{"compound": "Si2TeTi5", "space_group": "No. 140", "method": "r²SCAN", "imaginary part of the interband dielectric function at 3 eV": 13, "imaginary part of the interband dielectric function at 5 eV": 8.7}